Calculated properties

bare tungsten(110), reaction Ru(EtCp)2 → C14H17Ru* + H* (by C-H scission; Ru(EtCp)2 = bis(ethylcyclopentadienyl)ruthenium) at a full inhibitor layer of aniline (bound by aniline → C6H6N* + ½ H2; 2.0 per nm²), 1.48 nm² cell; r2SCAN+rVV10; length of the reacting C–H bond in the transition-state structure 1.37 Å; length of the reacting H–W bond in the transition-state structure 2.41 Å; length of the reacting C–W bond in the transition-state structure 2.35 Å
bare ruthenium(0001), reaction Ti(NMe2)4 → C8H23N4Ti* + H* (by C-H scission; Ti(NMe2)4 = tetrakis(dimethylamido)titanium) at a full inhibitor layer of butanethiol (bound by BuSH → C4H9S* + ½ H2; 5.7 per nm²), less one molecule per cell,, 1.57 nm² cell; r2SCAN+rVV10 (remark: an unconfirmed saddle); length of the reacting C–H bond in the transition-state structure 1.85 Å; length of the reacting H–Ru bond in the transition-state structure 1.79 Å; length of the reacting C–Ru bond in the transition-state structure 3.18 Å
bare molybdenum(110), reaction Mo(PhEt)2 → C16H19Mo* + H* (by C-H scission; Mo(PhEt)2 = bis(ethylbenzene)molybdenum) at a full inhibitor layer of ethanol (bound by EtOH → C2H5O* + ½ H2; 5.9 per nm²), less one molecule per cell,, 1.54 nm² cell; r2SCAN+rVV10 (remark: an unconfirmed saddle; the inhibitors move aside, over an unknown barrier; the reference layer relaxed to a lower form); length of the reacting C–H bond in the transition-state structure 1.43 Å; length of the reacting H–Mo bond in the transition-state structure 2.05 Å; length of the reacting C–Mo bond in the transition-state structure 2.53 Å
bare Cu(111), reaction AlMe2(OiPr) → C5H12AlO* + H* (by C-H scission; AlMe2(OiPr) = isopropoxodimethylaluminium) at a full inhibitor layer of acetic acid (bound by AcOH → C2H3O2* + ½ H2; 6.7 per nm²), 1.48 nm² cell; r2SCAN+rVV10 (remark: the inhibitors move aside, over an unknown barrier); length of the reacting C–H bond in the transition-state structure 1.72 Å; length of the reacting H–Cu bond in the transition-state structure 1.60 Å; length of the reacting C–Cu bond in the transition-state structure 2.23 Å